r²SCAN+D3(BJ)+SOC gives TaNb2Au6In3 (space group Cmmm) a DOS near EF (about ±0.4 eV) of 0.413 states/eV per atom.
r²SCAN+rVV10 gives ZrZnAl2 (space group Cmmm) a DOS near EF (about ±0.4 eV) of 0.247 states/eV per atom.
PBEsol predicts that La4Ni3PtSi4 (space group C2) has a DOS near EF (about ±0.4 eV) of 0.759 states/eV per atom, a Voigt–Reuss–Hill shear modulus of 34.74 GPa, a VRH-averaged elastic modulus E of 93.87 GPa, a highest Γ-point phonon frequency of the simulation cell of 329.7 cm-1, an energy relative to the composition-weighted average of LaNiSi and LaPtSi in their I41md forms of 0.914 meV per atom and a Poisson's ratio νH in the Hill approximation of 0.351.
LDA predicts that Heusler TiFe2Sn (space group Fm-3m) has a DOS near EF (about ±0.4 eV) of 0.565 states/eV per atom.
r2SCAN gives LaYInAl (space group Imm2) a DOS near EF (about ±0.4 eV) of 0.478 states/eV per atom.
r²SCAN+D3(BJ)-ATM+SOC gives TaW2Mo (space group Immm) a DOS near EF (about ±0.4 eV) of 0.397 states/eV per atom.
PBEsol+SOC predicts that Hf2CrN (space group P-3m1) has a DOS near EF (about ±0.4 eV) of 0.645 states/eV per atom, a largest local spin magnetic moment μ_spin of 2.072 Bohr magnetons and a maximum absolute site-resolved orbital moment m_orb of 0.042 Bohr magnetons.
WC predicts that C15 ZrCr2 has a DOS near EF (about ±0.4 eV) of 0.855 states/eV per atom.
WC predicts that RuPd3Al4 (space group Im-3m) has a DOS near EF (about ±0.4 eV) of 0.434 states/eV per atom.
r2SCAN gives TaNbN2 (space group P-62m) a DOS near EF (about ±0.4 eV) of 0.069 states/eV per atom.
LDA predicts that CoPtNi2GeSi (space group P4mm) has a DOS near EF (about ±0.4 eV) of 0.680 states/eV per atom.
rMS-RPBEl gives Ca2IrGaN (space group P4/mmm) a DOS near EF (about ±0.4 eV) of 0.455 states/eV per atom.
PBEsol+D3(BJ) predicts that InBi (space group F-43m) has a DOS near EF (about ±0.4 eV) of 0.139 states/eV per atom.
HSE06+D3(BJ) gives NbVMo2Se8 (space group Pmm2) a DOS near EF (about ±0.4 eV) of 0.200 states/eV per atom, a spin polarisation in the vicinity of the Fermi level of -25.45 % and a largest local spin magnetic moment μ_spin of 1.129 Bohr magnetons.
PBEsol gives Pb3Ge11 (space group R3m) a DOS near EF (about ±0.4 eV) of 0.152 states/eV per atom, a Voigt–Reuss–Hill shear modulus of 28.14 GPa, a VRH-averaged elastic modulus E of 71.69 GPa, a C11 of 92.63 GPa, a C12 of 32.55 GPa and a C13 of 31.01 GPa.
HSE06 gives LaW2Si2C (space group P4/mmm) a DOS near EF (about ±0.4 eV) of 0.296 states/eV per atom.